When a neutral Ca-on-Hf antisite in orthorhombic CaHfO3 in Pnma (40-atom cell) is calculated with PBEsol, the calculated largest energy gap near the Fermi level is 4.413 eV and the calculated energy gap between occupied and unoccupied states is 0.000 eV. When Hf2TiGe2 in P4/mbm is calculated with HSE06 (remark: doubtful: it includes the strain energy of another functional's geometry), the formation energy from the elements is -0.76 eV/atom. We ran MACE-MPA-0 (machine-learned potential) on TaNb3Co12 in Im-3m and found that its bulk modulus K is 237 GPa. When TaNb6Mo2(100) in C2/m (14.6 Å film) is calculated with r²SCAN, the DOS near E_F (about ±0.2 eV) is 1.003 states/eV per atom. When Cd incorporated on the Ga sublattice (Cd_Ga) in Sc2GaAlN4 in Pm (1 in 4) is calculated with r2SCAN+rVV10, the calculated largest energy gap near the Fermi level is 2.328 eV and the calculated energy gap between occupied and unoccupied states is 0.489 eV. We ran PBEsol on MgYbGa4 in P-6m2 and found that its cell volume per atom is 18.6 A^3/atom. When vanadium incorporated on the In sublattice in β-W-type Nb3In (25% V) is calculated with HISS, the DOS near E_F (about ±0.4 eV) is 0.804 states/eV per atom. When thortveitite-type scandium pyrogermanate is calculated with PBEsol, the calculated lowest direct band-gap energy E_dir is 4.409 eV. When Au4Sn2Bi3(010) in C2/m (6.3 Å film) is calculated with PBEsol, the E_surf is 0.63 J m-2. We ran r²SCAN on a (010) film of RbAg2Cl3 (about 8 Å thick (on the ordered crystal's own axes), with Cu for the outermost Ag) and found that its E_vac − E_CBM is 3.13 eV. We ran LDA on Ge incorporated on the Si sublattice (Ge_Si) (next to 1 Ni, 1 Si and 7 Zr) in Zr3NiSi3 in C2/m (16.7% Ge) and found that its DOS near E_F (about ±0.4 eV) is 0.486 states/eV per atom. When Sc4RuAg3 in P4/mmm is calculated with PBEsol, the minimum optical phonon frequency ω_min at the Γ point (imaginary modes negative) is 61.94 cm^-1. We ran AM05 on In8Bi4Se3S in C222 (remark: doubtful: it includes the strain energy of another functional's geometry) and found that its mixing energy relative to In2BiSe and In2BiS in the I41/amd structure is 1.340 meV per atom. When Hf2Zr2CN(100) in Cmmm (7.5 Å film) is calculated with r2SCAN+SOC, the workfunction is 3.49 eV. When the neutral In vacancy (V_In) (site 2 of 3) in Ca2In8Ga in P4/mmm (33-atom cell) is calculated with HSE06, the DOS near E_F (about ±0.4 eV) is 0.412 states/eV per atom. When Zr2Ti3Ni2 in C2/m is calculated with r²SCAN, the cell volume per atom is 17.0 A^3/atom.